4H-CSi, defect pair of a magnesium dopant on a silicon site and a silicon vacancy (Mg_Si–V_Si), on the quasi-cubic site of Si and the quasi-cubic site of Si, net spin 1 μB at charge +1 and 0 μB at charge 0; DFT-r2SCAN (remark: the spin is unsure; may be a broken-symmetry spin state; the same atoms are lower as another defect; such energies were too low in their lab check); vertical emission energy for radiative electron capture at charge state +1 2.23 eV; vertical excitation energy from the VBM to the defect level, initial charge state +1 0.38 eV
Si(NHSiH₃)₂F-NHSiH₃ + H₃O⁺ acid hydrolysis reaction in water (Si–N cleavage, silicon nitride cluster model), 3 further explicit waters, etchant at 1 mol/L, associative path; DLPNO-CCSD(T)/CBS//B3LYP-D4 plus ωB97M-V/SMD solvation (remark: this method missed its lab check); relative Gibbs energy of intermediate 3 (adduct, 25 °C, separated reactants = 0) 36.2 kJ mol⁻¹; ΔG_IM4 relative to the sum of the isolated reactants (adduct, T = 25 °C) 7.4 kJ mol⁻¹
Si₂Zr (Cmcm, orthorhombic), vacancy-assisted niobium migration, on Zr's site, paired with a vacancy of Zr, axes c < a < b, rich limits set by the pure elements or spontaneous vacancies, ignoring other compounds; PBEsol on r2SCAN geometries (remark: the same calculation in r2SCAN missed its lab check; diffusion in real samples may be far faster); Ea for diffusion, equilibrium cv, Zr-rich 8.97 eV; Ea for diffusion, equilibrium cv, Si-rich 6.69 eV
corundum (Al₂O₃), defect pair of a gallium dopant on an aluminum site and a zinc dopant on an aluminum site (Ga_Al–Zn_Al), charge 0, spin 1/2, about C1 symmetry, nucleus: O with 2 Al at 1.81 to 1.89 Å, 1 Zn at 1.91 Å and 1 Ga at 2.01 Å, 4.1 Å from the atom with the most spin; DFT-HSE06 (remark: HSE06, which gave the structure, may spread the hole too far); ¹⁷O principal hyperfine coupling constant (smallest in magnitude) -0.93 MHz; principal component of A(¹⁷O) with the second-largest magnitude -1.11 MHz; ¹⁷O A-tensor eigenvalue of largest magnitude -24.6 MHz; core-polarisation term of the isotropic ¹⁷O HFCC 6.50 MHz
reactant complex for gas-phase abstraction from Nb(CH₃)₃Cl₂ by NH₂ to give Nb(CH₂)(CH₃)₂Cl₂ and NH₃, doublet; r2SCAN-D4//ωB97X-D3(BJ) (remark: not checked against measurements); 298 K enthalpy referenced to the isolated reactants -53.9 kJ mol⁻¹
H elimination from adsorbed SiH₃CH₃ to adsorbed SiH₂CH₃ on Si-terminated IrSi(011) (lattice axes b < a < c) carrying 5.1 F/nm², 1.57 nm² cell; rev-vdW-DF2 (remark: not checked against measurements; it may split as it lands); reaction energy at infinite separation of the adsorbed species -1.62 eV
non-crystalline In–Ga–Zn oxide with [In]:[Ga]:[Zn] = 4:1:1, O atom (neighbours Ga at 1.88 Å (which has 4 O), In at 2.20 Å (5 O), In at 2.22 Å (6 O), In at 2.32 Å (6 O)), defect-free, quenched sample 7, 1 eV broadening, energy scale calibrated to ZnO's measured peak; r2SCAN with half a core hole (remark: not checked against measurements; a learned potential made the glass); σ_peak (O K-edge absorption, 1st of 3 peaks) 1.15 Mb; O K-edge XANES peak height (absolute cross section, 2nd of 3 peaks) 1.09 Mb; oxygen K-edge X-ray absorption cross section at peak 3 of 3 0.94 Mb
one additional N atom incorporated in an amorphous Ta₅₀Si₂₀N₃₀ matrix, in one cell, at the highest saddle of the easiest endless path, with nearby atoms Si 1.69, Ta 1.98, Ta 2.05 Å away, without zero-point energy; DFT-r2SCAN (remark: not checked against measurements; exchange with the host's own atoms wasn't searched, and may be easier; for H in metallic glasses such barriers are mostly above the measured ones; a learned potential made the glass); per-atom activation energy of the permeation coefficient with N₂ gas as the reference state 0.92 eV; diffusion activation energy 2.47 eV
LaCl3(10-10), reaction La(tfac)* + Cl* + Htfac(g) → La(tfac)2* + HCl(g) (tfac = trifluoroacetylacetonate) at a top La atom (originally bonded to 8 Cl), 1.96 nm² cell; r2SCAN+rVV10 (remark: not checked against measurements); reaction energy for uptake of the ligand -0.26 eV
w-AlN, platinum dopant on an aluminum site (Pt_Al), charge +1, spin 1, about C3v symmetry, nucleus: Pt with 4 N at 2.03 to 2.05 Å, part of the defect and with the most spin; PBEsol on HSE06 geometries (remark: transition-metal guests' couplings missed their lab check; the orbital term is left out, and may be large); axial hyperfine parameter b for platinum-195 (defined by A∥ = a + 2b) -215 MHz
β-Si₃N₄(0001) with NH₂ and NH coverages of 6.0 and 6.0 nm⁻², band of the Si-N stretch of NH2 bonded to Si (mixed with the motion of the slab's own bonds; rock of NH2 bonded to Si; 7 modes per cell) at the reacting site after the step N-MoF5* + N2H4 → N-MoF4(NHNH2)* + HF (earlier: MoF6 binds at N-H and loses F as HF; one surface proton had also moved), 1.5 nm² cell; rev-vdW-DF2 (remark: the product may have lower forms); d_avg of the bonds involved in the stretching mode 1.725 angstrom
GaInO₄Zn (P2/m, monoclinic), defect pair of a tungsten dopant on an indium site and a zinc-on-gallium antisite (W_In–Zn_Ga), Ga and Zn ordered in rows, charge 0, spin 1, on the In site with 6 O at a mean 2.19 Å, about Cs symmetry, nucleus: In with 6 O at 2.14 to 2.24 Å, 3.34 Å from the atom with the most spin, mean of 2 alike; DFT-HSE06 (remark: sensitive to the k-mesh; the isotropic part lacks core polarization); indium-115 isotropic HFC constant 232 MHz; b(¹¹⁵In) (A∥ = a + 2b) 2.53 MHz